formula; symmetry; case; theory; frequency below which heat is carried in 100 nm grains (50%) [cm-1]; frequency below which heat is carried in 100 nm grains (90%) [cm-1]
Fe1 Ga2 Se4; P-42m; at 300 K; r²SCAN; 55; 108
Ca1 O6 Ru1 Sn1; P-31c; at 600 K; r²SCAN; 61; 182
O13 P4 Sr3; P-1; at 300 K; r²SCAN; 62; 312
Sr3In2P4; Pnnm; at 600 K; r2SCAN+rVV10; 51; 128
Li1 O8 W2 Y1; P2/c; at 300 K; r²SCAN; 66; 418
Mn2 O6 Ti1; P-31m; at 300 K; r2SCAN+U; 157; 357
orthorhombic Eu2TiO5; -; at 300 K; r²SCAN; 75; 256
As1 B1 Si2; I-42d; at 600 K; r²SCAN; 124; 257